DFT results

Crystal & Symmetry & System & Method & Lowest optical phonon at the zone centre (negative if imaginary) [cm⁻¹] \\
\hline
CdSnPAs & I2$_{1}$2$_{1}$2$_{1}$ & -2% (100) biaxial strain & PET-OMAD-S (machine-learned potential) & 48.65 \\